Cs₃As₂Cl₉ (P3̄m1, trigonal) was studied in r2SCAN+rVV10 and r2SCAN, where its frequency ω of the strongest infrared-active mode equals 182 cm⁻¹, its highest infrared intensity among the vibrational modes equals 841 km/mol, its total infrared intensity equals 4110 km/mol and its max. polar LO freq. equals 311 cm⁻¹.